bare NiSi(010), in the setting Pnma, whose b is the shortest axis, surface Si atom (bonded to 4 Ni and Si, and to O of the adsorbate; 0.1 Å above the adsorbate-free surface's top heavy atom; one of 3 alike) beside intact adsorbed Ti(OMe)4, coverage 0.89 per nm² by r²SCAN+rVV10 (remark: the thin slab distorts; the surface is metastable, as it has a lower form; partly dissociated, with a bond stretched by over 18%) -> minimum Si–Ni bond length 2.22 angstrom, maximum Si–Ni bond length 2.39 angstrom, d(Si–Si) 2.48 angstrom, Si–O(ads) bond length 1.73 angstrom